[PBEsol on r2SCAN+rVV10 geometries] freestanding (011)-oriented ZrO2 thin film 8 cation layers thick, cut from the ferroelectric orthorhombic Pca2_1 phase, polar axis c, with 1 × (O replaced by 2 F) on each face per 38 Å² cell, faces named by its polarization as cut (remark: not checked against measurements; the film left that phase as it relaxed, and what it became depends on the search; rough, as the bare film leaves this phase): energy of the exchange reaction between the bare film and HF, evolving H2O, per O replaced by 2 F (negative if exothermic) = -1.924 eV
[r2SCAN+rVV10] a free-standing (112) film of 8 cation layers cut from tetragonal (P42/nmc) Hf0.5Zr0.5O2, indexed on a 3.6 × 3.6 × 5.2 Å cell, Hf and Zr in alternate planes, with 3 H2O taken up on each face per 37 Å² cell (remark: this method missed its lab check; it may have no barrier to the lower form; rough, as the bare film leaves this phase; only metastable): adsorption energy per H2O relative to the bare film (negative if favorable) = -1.535 eV
[r2SCAN+rVV10] freestanding (011)-oriented HfO2 thin film 8 cation layers thick, cut from the ferroelectric orthorhombic Pca2_1 phase, polar axis c, with 3 × (O replaced by NH) on each face per 37 Å² cell (remark: not checked against measurements; includes the effect of the field from its faces' net charge; rough, as the bare film leaves this phase): energy of reaction of the bare film with NH3 to release H2O, per O replaced by NH (exothermic if negative) = 1.240 eV